Calculated properties

- solid Ru(C18H24) (C18H24 has SMILES CC(C)C(c1ccc[cH-]1)C([c-]1cccc1)C(C)C), molecular crystal, space group P21, 2 formula units per primitive cell: PBE0-D4//rev-vdW-DF2 (remark: the same calculation in rev-vdW-DF2 missed its lab check on differences between like compounds) E_sub (no ZPE or thermal corrections) 105.2 kJ/mol, molar enthalpy of sublimation at T = 298 K, taken as the electronic sublimation energy minus 2RT 100.2 kJ/mol, change in D4 dispersion energy on sublimation (static, gas minus crystal) 115.5 kJ/mol